{"compound": "Pb2MgS2Se", "space_group": "P3m1", "method": "GGA-PBEsol", "cell volume per atom [Å³ per atom]": 24}